[r2SCAN] m-ZrO2, Ga-on-Zr substitution next to an O vacancy defect, charge -1, on the O site with 3 Zr at 2.05 to 2.16 Å, atom: Zr with 6 O at 2.00 to 2.26 Å, 2.2 Å from the defect: Bader charge of Zr (ground state) = 2.57 e, change in the Bader charge of Zr (from the perfect crystal) = -0.10 e